Calculated properties

| Formula | Space group | Case | Method | Theoretical E_gap [eV] | experiment |
|---|---|---|---|---|---|
| InPdLa (10-10) surface | P-62m | d_slab = 19.7 Å | DFT (r2SCAN) | 0.00 | - |
| Ga3As2Sb (10-10) surface | P31m | d_slab = 12.3 Å | hybrid DFT (HSE06) | 1.49 | - |
| rock-salt stannous telluride | - | - | M06-SX | 0.30 | band gap 0.18 eV |
| AlNiMoTa | F-43m | - | DFT (r2SCAN) | 0.00 | - |
| Ni3Fe3Mn2 | P4mm | - | HSE03 | 0.00 | - |
| HfZnN2 (1 1 0) surface | I-42d | d_slab = 9.9 Å | hybrid DFT (HSE06) | 2.20 | - |
| FeTi2O5 (ferrous dititanate) | Cmcm | (0 0 1) surface plane, d_slab = 5.0 Å | HISS | 3.82 | - |
| MgSr5 | - | (10-10) slab, thickness ≈ 12 Å, indexed as {11-20} in the underlying hexagonal cell, Ba substituted for the outermost Sr | hybrid DFT (HSE06) | 0.00 | - |
| MgNi5As2 | C2/m | - | HSE03 | 0.00 | - |
| ZnTaTiC (11-20) surface | R3m | d_slab = 4.6 Å | GAM | 0.00 | - |
| SrLa4 | I4/mmm | - | optB88-vdW | 0.00 | - |
| Rb4BeP2 | - | (11-20) film, about 9 Å thick (on the ordered crystal's own axes), with Mg for the outermost Be | HSEsol | 0.84 | - |
| Cd5S2Se2Te (0 1 0) surface | Cm | d_slab = 6.4 Å | HISS | 2.79 | - |
| PtZrHfSe6 | Cm | 2D sheet, 2 monolayers | hybrid DFT (HSE06) | 1.29 | - |
| Pt5Rh6Ta (0 1 0) surface | Cmmm | d_slab = 5.8 Å | hybrid DFT (HSE06) | 0.00 | - |
| Bi2Ni2ZrMg | I-42d | - | hybrid DFT (HSE06) | 0.32 | - |
| LaLi2NaP2 (11-20) surface | P-3m1 | d_slab = 10.7 Å | hybrid DFT (HSE06) | 1.55 | - |
| Sr2Cu3Al6 | P-62m | - | rev-vdW-DF2 | 0.00 | - |
| AuAg5 | P4/mmm | (110) surface, 8.1 Å film | DFT-PBEsol | 0.00 | - |
| Mn3Ge | P63/mmc | (10-11) surface, 15.0 Å film | HISS | 0.00 | bulk Mn3Ge (phase not stated): band gap 0 eV (a metal, no gap) |
| BiInTe2 | R-3m | - | vdW-DF-cx | 0.00 | - |
| Zn2Ni4La | I4/mmm | - | hybrid DFT (HSE06) | 0.00 | - |
| CoIr | - | (010) slab, film thickness ca. 8 Å, {0001} surface in the underlying hexagonal setting, Ni substitution at the outermost Co positions | DFT (r2SCAN) | 0.00 | - |
| Hf2C | Fd-3m | - | BLYP | 0.00 | - |
| BiSnAs3S7 | Cm | - | hybrid DFT (HSE06) | 1.02 | - |
| AuBa2O2I | R-3m | - | DFT (r2SCAN) | 2.51 | - |
| Ge2STe (0 1 0) surface | P2_1/m | d_slab = 10.0 Å | HISS | 1.42 | - |
| Pt5Cu4 | I4/mmm | (110) surface, 11.4 Å film | r2SCAN+D3(BJ)-ATM | 0.00 | - |
| Ti4C3O | R-3m | (11-20) surface, 6.1 Å film | DFT (r2SCAN) | 0.00 | - |
| AlPdZr2 (1 1 0) surface | P4/mmm | d_slab = 4.2 Å | HSE12s | 0.00 | - |
| Al6Cu3Ir (11-20) surface | P3m1 | d_slab = 6.2 Å | DFT-PBEsol | 0.00 | - |
| ZnCu3Ca2 (10-10) surface | P6_3/mmc | d_slab = 13.8 Å | DFT-PBEsol | 0.00 | - |